Calculated properties

## SiC [P63mc, No. 186], B on Si's site at the Si core of the basal 90° Shockley partial, 4H polytype, Burgers vector 1/3⟨1-100⟩, line along ⟨11-20⟩, glide plane (0001), core structure: glide set, with the single-period reconstruction, one defect per 12.3 Å of line
HSE06 on r²SCAN geometries results
remark: the same calculation in r2SCAN missed its lab check in Si
binding energy to the dislocation (positive = attractive) at a Fermi level 0.76 eV above the VBM: 2.77 eV
binding energy to the dislocation (positive = attractive) at a Fermi level 2.61 eV above the VBM: 0.82 eV